Computed values

crystal & space group & method & mean electron effective mass [electron masses] \\
\hline
monoclinic MnCd$_{2}$Se$_{3}$ & #9 & r2SCAN+rVV10 & 0.19 \\
trigonal MoCrYO$_{6}$ & #163 & r2SCAN+U & 2.20 \\